Computed values

Formula, Space group, System, Functional, Result
Ti6SnN, R-3m, -, r2SCAN, compression modulus 141 GPa
Ag4ZnGa, Pmm2, -, r2SCAN, spectral width of the indefinite-permittivity range 0.00 eV; interband ε2 averaged over 800–2500 nm 35
RuIr2Te6, C2/m, 193Ir Mössbauer spectrum, r2SCAN, Ir isomer shift δ (vs. Ir metal) -0.62 mm/s
LuTc4Ge2, Cmmm, -, r2SCAN, volume per atom 16.8 Å³/atom
Sr2Ag5Al3, Ibam, -, r2SCAN, ⟨q_Bader⟩(Sr) 1.39 e; ⟨q_Bader⟩(Ag) -1.05 e; ⟨q_Bader⟩(Al) 0.83 e
Fr2TlAsCl6, Fm-3m, -, r2SCAN+rVV10, density-of-states mass of conduction electrons 1.2 m_0; effective density of states for electrons at T = 300 K 3.3e+19 cm⁻³; energy of the next conduction band above the lowest one 0.00 eV; hole effective mass mh* 0.16 m_0; hole DOS mass mdh 0.15 m_0; Nv at 300 K 1.5e+18 cm⁻³
SrMg2RuGa, P4/mmm, -, r2SCAN, Sr 4d contribution to N(EF) in states per eV per Sr atom 0.35; Ru 4d contribution to N(EF) in states per eV per Ru atom 0.32; Ga 4s contribution to N(EF) in states per eV per Ga atom 0.011; Ga 4p contribution to N(EF) in states per eV per Ga atom 0.49
tetragonal scheelite BiVO4, I4_1/a, -, r2SCAN, density-of-states mass of conduction electrons 4.5 m_0; effective density of states for electrons at T = 300 K 2.4e+20 cm⁻³; energy of the next conduction band above the lowest one 0.34 eV; hole effective mass mh* 1.3 m_0; hole DOS mass mdh 4.5 m_0; Nv at 300 K 2.4e+20 cm⁻³